When orthorhombic Ti3Mg5 in Pmmm, no. 47 (on the lattice of Ti3In5) is calculated with r²SCAN, the lowest optical phonon frequency at Γ (imaginary shown as negative) is 147.8 cm^-1.
When Ba2SrW2O9 in R-3m (+2.25% shear strain between [1-100] and [0001]) is calculated with rSCAN, the theoretical direct band gap is 3.146 eV.
We ran rVV10 on monoclinic P2S in C2/m, no. 12 and found that its highest Gamma-point phonon wavenumber of the calculated cell is 502.9 cm^-1.
When RbLi2Bi in R-3m is calculated with PBEsol+D3(BJ), the volume per atom is 28.3 Å3/atom.
When Mg2Zn3STe4 in R3m is calculated with GGA-PBEsol, the hole effective mass (harmonic mean over directions) is 0.274 m_0, the shear modulus (VRH average) is 16.79 GPa, the Young's modulus (Voigt–Reuss–Hill average) is 44.85 GPa, the stiffness matrix element C11 is 69.98 GPa and the stiffness matrix element C12 is 32.13 GPa.
When orthorhombic TaNi5 in Cmmm, no. 65 (-2.25% biaxial strain in the (001) plane) is calculated with GGA-PBEsol, the density of electronic states g(E) within roughly 0.2 eV on either side of the Fermi level is 0.788 states/eV per atom, the strain energy E_s is 12.22 meV per atom and the direction-averaged in-plane stress σ_ip (positive for tension) is -7.783 GPa.
When rhombohedral Ag4CaSb2 in R-3m, no. 166 is calculated with LDA, the theoretical energy band gap is 0.00 eV.
We ran r²SCAN on tetragonal LiCd2AlSe4 in I-4, no. 82 (at 8 GPa) and found that its ΔV/V_0 is -12.32 %.
When trigonal YTi2Al9 in P-3m1, no. 164 is calculated with PET-OMAD-S (machine-learned potential), the volume per atom is 16.5 Å3/atom.
When orthorhombic Cu3Rh in Immm, no. 71 is calculated with SevenNet-0 (machine-learned potential), the volume per atom is 12.6 Å3/atom.
When monoclinic SrPdMnSiGe in C2, no. 5 is calculated with r²SCAN, the volume per atom is 19.3 Å3/atom.
When In5GaAlAsSb6 in Cm is calculated with PET-MAD-S 1.6 (machine-learned potential), the volume per atom is 32.1 Å3/atom.
When orthorhombic SrSc2O4 in Ama2, no. 40 (-0.5% biaxial strain in the (010) plane) is calculated with HISS, the theoretical direct band gap is 5.820 eV.
When orthorhombic Y2C in Cmcm, no. 63 is calculated with optPBE-vdW, the density of electronic states g(E) within roughly 0.2 eV on either side of the Fermi level is 0.905 states/eV per atom and the relative total energy (R-3m phase taken as zero) is 82.06 meV per atom.
We ran HSE on tetragonal GdAuZn2Ga in I-4m2, no. 119 and found that its magnetic moment per atom is 1.46 μ_B/atom.
We ran GGA-PBEsol on In3Al5P6Bi2 in R3m and found that its density of electronic states g(E) within roughly 0.4 eV on either side of the Fermi level is 0.165 states/eV per atom.